Computed values

Formula, Symmetry, Case, Functional, Remark, Result
cluster of 6 Fe atoms on Ir(111), -, "putative global minimum, unreacted with the surface", r²SCAN+rVV10, this method missed its lab check; the program warned about an electronic state; its magnetic state differs between methods, "binding energy per atom relative to isolated adatoms (positive = bound) 0.14 eV; energy to remove one atom from the cluster as an isolated adatom 0.20 eV; E_f/atom, referenced to the bulk metal 0.23 eV; E_bind per atom, free-atom reference (positive = stable) 4.65 eV; splitting energy into 4-atom + 2-atom adsorbed clusters 0.42 eV; splitting energy into 3-atom + 3-atom adsorbed clusters 0.44 eV"
zinc-blende SiGe, F-43m, "Sb on Si's site next to a vacancy of Si, an ordered alloy, net spin 1 μB at charge 0 and 2 μB at charge -1", r2SCAN, the same atoms are lower as another defect; the spin is unsure, total mass-weighted distortion ΔQ (0/-1) 1.95 amu^½ Å; largest atomic displacement between the 0 and -1 charge states 0.12 Å
"p(2×1)-O/Mo(110) (0.5 ML, threefold hollow)", -, "O atom (in C3H7O; bonded to C, and to 3 Mo of the surface) of reacted Ti(OiPr)4 (split into C9H21O3Ti (on Mo and O) and C3H7O (on Mo)), θ = 0.55 nm⁻²", r²SCAN ΔSCF on r²SCAN+rVV10 geometries, "its lab check passed, but had no case like this; other products may be lower", BE(O 1s) relative to the Fermi edge with single-line experimental calibration 531.79 eV
the reaction CH2CHCH* → CH2CCH* + H* on Rh(100), -, -, optB88-vdW//rev-vdW-DF2, not checked against measurements, "reaction energy relative to isolated adsorbed species, without coadsorbate interactions -0.31 eV"
Langmuir–Hinshelwood step RuF5* + Zn* → RuF4* + ZnF* on the (0001) surface of Ru precovered with 15.7 Zn per nm², -, 1.02 nm² of surface per periodic cell, optB88-vdW//rev-vdW-DF2, "the same calculation in rev-vdW-DF2 missed its lab check on clean surfaces' barriers; an adsorbed state may be short-lived; it may split as it lands; the barrier may be too low, as DFT didn't follow the whole path; no saddle, as the path falls straight to the products", "top of the proposed energy profile, referenced to the individually adsorbed reactants 0.02 eV"
"diamond(100)-(2×1), with one F on each dimer atom", -, "etch step (*C)2(*CF)CF + HF(g) → (*C)2CF2 + *CHF (HF breaking the C-C dimer bond), computational cell spanning 1.01 nm² in the surface plane", r²SCAN+rVV10, charges from the smooth valence density, net Bader charge on the F atom involved in the reaction at the transition state -0.57 e; net Bader charge on the H atom involved in the reaction at the transition state 0.16 e
enol-Hacac adsorbed on clean TiC(100), -, "coverage 0.82 × 10¹⁴ cm⁻², molecular state", vdW-DF2, a bond of the surface opens, shortest bond length between adsorbate C and surface C 1.48 Å
wurtzite ZnO, P63mc, "Te on O's site, net spin 1 μB at charge +1 and 0 μB at charge 0", HSE06, such energies were too low in their lab check, "vertical photoluminescence energy for electron capture at charge +1 1.04 eV; vertical photoionization energy for electron emission from charge state 0 2.26 eV; vertical optical emission energy, defect to valence band, charge 0 before capture 0.29 eV; vertical optical ionization energy, hole to the valence band, initial charge state +1 1.51 eV"